First-principles data

Formula & Case & Functional & Remark & V(top vacuum) − V(bottom vacuum) at s = 4.67 Å [V] \\
\hline
an α-In2Se3-type monolayer of Al2Se2Te (Se-Al-Se-Al-Te from the bottom) & the polar form is the one with its fourfold metal below, uniform polarization reversal at fixed lattice, starting with the fourfold metal below and sixfold above, s is the path length over all atoms & r2SCAN+rVV10 & not checked against measurements & 1.93 \\